Calculated properties

gaseous GaBr3(C2H4)⁺, doublet, cation of: tribromo(ethylene)gallium / ωB97X-D3(BJ) / smallest Br-Ga-C2H4 angle: 107 degrees / largest Br-Ga-C2H4 angle: 109 degrees